First-principles data

r2SCAN with HSE06's shift predicts that glassy Ge$_{0.41}$As$_{0.26}$Se$_{0.2}$S$_{0.13}$ (remark: a learned potential made the glass) has a refractive index n at λ = 1550 nm of 3.780. r2SCAN with HSE06's shift gives glassy Ge$_{0.5}$Se$_{0.35}$Te$_{0.15}$ (remark: a learned potential made the glass) a refractive index n at λ = 1550 nm of 3.984.